Calculated properties

At the r²SCAN level, N in an interstitial site of the (101) symmetric tilt grain boundary about [010] in θ-CuAl2 (Γ = 1/0.92 atoms/nm²) (remark: not checked against measurements; a lower structure of the clean boundary exists) shows an E_seg at the most stable site, relative to a bulk CuAl2 interstitial site (negative = bound) of -0.52 eV.